Task: estimate the r²SCAN result for a (11-20)-oriented rhombohedral Ir₄Sb₉As₃ surface (space group R3, No. 146).
Answer: surface energy σ 1.11 J m-2